First-principles data

According to r²SCAN+rVV10, MoF6 on a fluorinated β-Ga2O3(010) slab with 2.9 terminal and 8.7 bridging F per square nanometre (intact molecule, surface coverage 0.73 nm^-2) (remark: the surface is metastable, as it has a lower form) has a sum of the net atomic Bader charges over the adsorbate of -0.10 e and a vacuum level shift upon adsorption of -0.47 eV.

At the r²SCAN level, melt-quenched SiOCH thin film on MnP-type NiSi(010) (areal atomic density of layer 50 nm⁻², 2 samples averaged, 114 Å² periodic surface cell) (remark: not checked against measurements; a learned potential made the layer) shows a k∥-conserving fraction of electron reflection of 0.37 and a probability of electron reflection into another band of 0.61.

At the r²SCAN+rVV10 on rescaled rev-vdW-DF2 geometries level, F in place of one N atom 4.8 Å below the N-terminated ε-TaN(10-11) surface (remark: the same calculation in rev-vdW-DF2 missed its lab check on pure metals) shows a substitution energy (F taken from gaseous HF minus ½ H2, N returned to gaseous NH3 minus 3/2 H2) of 3.55 eV.

According to r²SCAN+rVV10, polar orthorhombic (Pca21) ZrO2 with Sr on 6.25% of the cation sites and compensating vacancies on 3.12% of the O sites, with the dopants filling adjacent cation planes in turn, normal to the polar phase's b axis (stress-free, Zr30Sr2O62 cell) (remark: not checked against measurements) has a unit-cell parameter a of 5.291 Å, a b lattice parameter of 5.068 Å and a lattice parameter c of 5.131 Å.

According to r²SCAN+rVV10, the reaction B2H6(g) → BH3* + BH3(g) (dissociative adsorption) at the two atoms of one dimer (bare Si and bare Si) on Br-terminated Si(001)-(2×1) except at the reaction site (in-plane supercell area 2.36 nm²) has a ΔZPE_ads before reaction of 0.03 eV and a change in zero-point energy from the separated reactants to the separated products of -0.18 eV.

At the ωB97M-V/SMD//B3LYP-D4 with no outer waters level, the aqueous conversion of [Zr(H3SiO4)2(OH)2(H2O)3] (pentagonal bipyramidal, singlet, ligand bound by 2 O, protonated at O ×6) to [Zr(H3SiO4)2(OH)2(H2O)2] (octahedral, singlet, ligand bound by 2 O, protonated at O ×6) (balanced by liquid water; ligand, in any protonation state: silicate) (remark: not checked against measurements) shows a standard Gibbs free energy change at 25 °C of -19.5 kJ mol⁻¹.

At the HSE06 ΔSCF on r²SCAN+rVV10 geometries level, an F atom (bonded to Si of the surface; accepting an H bond from N) of reacted XeF2 (split into Xe (with no bond to the surface), F (with no bond to the surface) and F (on Si)) on (0001) face of beta-Si3N4 bearing 6.0 NH2 and 6.0 NH species per square nanometre (adsorbed at a surface density of 0.67 × 10¹⁴ per cm²) (remark: not checked against measurements; other products may be lower) shows a F 1s core-level shift (CLS) from the line of F bound to Xe in gas-phase XeF2 of -1.64 eV.

According to PBEsol ΔSCF on r²SCAN geometries, an oxygen divacancy in α-alumina (R-3c) (charge 0, atom: O with 4 Al at 1.85 to 1.99 Å, 2.5 Å from the defect) (remark: such values missed their lab check) has an O 1s core-electron binding energy shift (ΔCEBE) relative to the pristine lattice of -0.17 eV.